Calculated properties

Ru(0001) with adsorbed CCH$_2$CH$_2$C / rev-vdW-DF2 / minimum bond length from adsorbed-species carbon to surface ruthenium: 2.01 Å / maximum C–C bond distance in the adsorbate: 1.57 Å / intra-adsorbate C–H bond length: 1.10 Å